Simulation summary

adsorbate-free Si(001)-(2x1), band of the Si-H stretch of SiH bonded to three Si (one mode per cell) at the reacting site after the step SnH4(g) → SnH3* + H* (at neighbouring atoms of two dimers in one row (bare Si and bare Ge)), slab model with a cell area of 2.4 nm²; r²SCAN+rVV10 (remark: the product may have lower forms); harmonic wavenumber: 2166 cm-1; anharmonic wavenumber ν̃_anh (Morse approximation): 2085 cm-1; vibrational wavenumber in the harmonic approximation with hydrogen exchanged for deuterium: 1558 cm-1
bare Ir(111) surface, band of the antisymmetric N-H stretch of NH2 bonded to two Ir (2 modes per cell) at the reacting site after the step N2H4 → NH2* + NH2* (N2H4 dissociates at its N-N bond), slab model with a cell area of 1.0 nm²; rev-vdW-DF2 (remark: such values missed their lab check in r2SCAN+rVV10; the product may have lower forms); harmonic vibrational frequency (intensity-weighted average): 3403 cm-1
α-cristobalite SiO2(101) with 4.9 single silanols per nm², band of the bend of OH bonded to La and Si (one mode per cell) at the reacting site after the step La-O-H* + Hf(NMe2)4 → La-O-Hf(NMe2)3* + HNMe2 (earlier: LaCp3 binds at O-H and loses Cp as CpH, then H2O replaces the grafted group's Cp with OH, releasing CpH (twice)), 1.6 nm² cell; r²SCAN+rVV10 (remark: such values missed their lab check in r2SCAN+rVV10; other bonds also changed, which the equation doesn't show; the product may have lower forms); harmonic wavenumber: 1011 cm-1
bare Ru(0001) surface, band of the antisymmetric Ti-Cl stretch of Cl bonded to Ru and Ti (one mode per cell) at the reacting site before the step TiCl3* → TiCl2* + Cl* (earlier: TiCl4 dissociates at its bond to Cl), slab model with a cell area of 1.0 nm²; DFT (PBEsol) (remark: such values missed their lab check in r2SCAN+rVV10); harmonic wavenumber: 349 cm-1
diamond-cubic Ge (space group Fd-3m), B on Ge's site next to interstitial F, at the measured lattice, charge 0, Cs symmetry, local vibrational mode: the 2nd highest of 4, an asymmetric Ge-B-Ge stretch; RPBE; vibrational wavenumber in the harmonic approximation using a cell with 64 sites and a single k point: 594 cm-1
β-Si3N4(0001) surface terminated with 6.0 NH2 and 6.0 NH per nm², band of the C-C stretch of CH3 bonded to C (mixed with the rock of CH3 bonded to C; bend of CH bonded to two C and Ru; one mode per cell) at the reacting site after the step N-H* + Ru(EtCp)(dmpd) → N-Ru(EtCp)* + Hdmpd (dmpd = 2,4-dimethylpentadienyl), slab model with a cell area of 1.5 nm²; rev-vdW-DF2 (remark: such values missed their lab check in r2SCAN+rVV10; the product may have lower forms); harmonic wavenumber: 960 cm-1
m-zirconium oxide, Sr at the Zr position next to N at the O position, charge -1, at a 3-fold site of O, C1 symmetry, local vibrational mode: the only one, mainly a stretch of O-N; r2SCAN meta-GGA (remark: its lab check passed, but had no case like this; may lie within the host's longitudinal optical band); harmonic wavenumber: 842 cm-1; harmonic vibrational frequency with the defect's ¹⁴N replaced by ¹⁵N: 827 cm-1; ¹⁸O-labelled mode wavenumber in the harmonic approximation (label replacing one ¹⁶O at 1.52 Å from the N of the defect): 829 cm-1
amorphous InGaZnO4 with 6.9 OH per nm², band of the Ga-O stretch of O bonded to Ga and Ti (mixed with the Ti-O stretch of OH bonded to Ga and Ti; Ti-Cl stretch of Cl bonded to Ti; one mode per cell) at the reacting site after the step O-H* + TiCl4 → O-TiCl3* + HCl, 1.2 nm² cell; r²SCAN+rVV10 (remark: such values missed their lab check in r2SCAN+rVV10; one small patch, and a learned potential made the glass; the product may have lower forms); harmonic wavenumber: 471 cm-1; vibrational wavenumber in the harmonic approximation with hydrogen exchanged for deuterium: 457 cm-1
bare m-HfO2(-111), band of the antisymmetric Mo-Cl stretch of Cl bonded to Hf and Mo (mixed with the skeletal bend at Mo bonded to four Cl and two O; one mode per cell) at the reacting site after the step MoCl5 → MoCl4* + Cl*, slab model with a cell area of 1.3 nm²; DFT (PBEsol) (remark: such values missed their lab check in r2SCAN+rVV10; the product may have lower forms; less sure, as it couples to atoms that were held); harmonic wavenumber: 313 cm-1
bare Rh(111) surface, band of the antisymmetric deformation of CH3 bonded to N (the higher in wavenumber of 2 such; 2 modes per cell) at the reacting site after the step SiMe3(NMe2) → SiMe3* + NMe2*, slab model with a cell area of 1.0 nm²; rev-vdW-DF2 (remark: such values missed their lab check in r2SCAN+rVV10; the product may have lower forms); harmonic vibrational frequency (intensity-weighted average): 1426 cm-1
bare Mo(110) surface, band of the C-H stretch of CH bonded to two C and two Mo (the higher in wavenumber of 2 such; one mode per cell) at the reacting site after the step C5H5* → C5H4* + H* (earlier: Cp is adsorbed alone), slab model with a cell area of 1.1 nm²; r²SCAN+rVV10 (remark: such values missed their lab check in r2SCAN+rVV10; the product may have lower forms); harmonic wavenumber: 2905 cm-1; anharmonic wavenumber ν̃_anh (Morse approximation): 2753 cm-1; vibrational wavenumber in the harmonic approximation with hydrogen exchanged for deuterium: 2152 cm-1
rutile germanium oxide, H interstitial next to Si at the Ge position, charge +1, Cs symmetry, local vibrational mode: the 2nd highest of 4, a bend or wag of H across its bond to O; RPBE at r²SCAN's lattice; harmonic wavenumber: 1249 cm-1
gallium(III) arsenide, N at the As position next to a Ga antisite on the As site, charge 0, Cs symmetry, local vibrational mode: the 3rd highest of 3; r2SCAN meta-GGA (remark: the ground state's spin is unsure; a nearby empty level may soften the modes too much; another spin is lower in r2SCAN); harmonic wavenumber: 450 cm-1; vibrational wavenumber in the harmonic approximation using a cell with 64 sites and a single k point: 458 cm-1; harmonic vibrational frequency with the defect's ¹⁴N replaced by ¹⁵N: 436 cm-1
hydroxylated (0001) surface of hexagonal La2O3 with 10.0 OH groups per square nanometer, band of the bend of OH bonded to Hf and La (mixed with the bend of OH bonded to three La; one mode per cell) at the reacting site after the step O-HfCl3* + H2O → O-HfCl2(OH)* + HCl (earlier: HfCl4 binds at O-H and loses Cl as HCl), slab model with a cell area of 1.2 nm²; r²SCAN+rVV10 (remark: such values missed their lab check in r2SCAN+rVV10; one of several forms of this termination; the product may have lower forms; less sure, as it couples to atoms that were held); harmonic wavenumber: 641 cm-1; vibrational wavenumber in the harmonic approximation with hydrogen exchanged for deuterium: 468 cm-1
bare Cu(111) surface, band of the bend of CH bonded to two C and Cu (the 8th highest in wavenumber of 8 such; one mode per cell) at the reacting site after the step RuCp2 → Ru(C5H5)* + C5H5*, slab model with a cell area of 0.9 nm²; DFT (PBEsol) (remark: such values missed their lab check in r2SCAN+rVV10; the product may have lower forms); harmonic wavenumber: 663 cm-1
hydroxylated α-Al2O3(0001) (15.3 bridging OH/nm²), loss peak (mostly the O-H stretch of hydrogen-bonded OH bonded to two Al and Hf) in the infrared difference spectrum (after less before, reacting groups only, field normal to the surface, 20 cm-1 line width) of the step O-H* + O-Hf(OH)3* → (O)2Hf(OH)2* + H2O (earlier: HfCl4 binds at O-H and loses Cl as HCl, then H2O replaces the grafted group's Cl with OH, releasing HCl (three times)), slab model with a cell area of 1.4 nm²; r²SCAN+rVV10 (remark: such values missed their lab check in r2SCAN+rVV10; the product may have lower forms); harmonic wavenumber: 3442 cm-1
clean (001) surface of Si0.5Ge0.5, 2×1-reconstructed, band of the scissor of BH2 bonded to Si (one mode per cell) at the reacting site after the step BH3(g) → BH2* + H* (at the two atoms of one dimer (bare Si and bare Si)), slab model with a cell area of 2.5 nm²; rev-vdW-DF2 (remark: the product may have lower forms); harmonic wavenumber: 1067 cm-1
zinc-blende ZnS(110) slab bearing two intact H2S, one SH and one H for every three surface Zn atoms, band of the S-H stretch of weakly hydrogen-bonded SH2 bonded to Zn (the lower in wavenumber of 2 such; one mode per cell) at the reacting site before the step S-H* + HfCl4 → S-HfCl3* + HCl, slab model with a cell area of 1.2 nm²; DFT (PBEsol); harmonic wavenumber: 2131 cm-1
zinc(II) selenide, H interstitial next to In at the Zn position, charge 0, C3v symmetry, local vibrational mode: the 2nd highest of 2, a bend or wag of H across its bond to In, 2-fold degenerate; r2SCAN meta-GGA; harmonic wavenumber: 689 cm-1; vibrational wavenumber in the harmonic approximation using a cell with 64 sites and a single k point: 703 cm-1; harmonic frequency with the defect's H replaced by D: 492 cm-1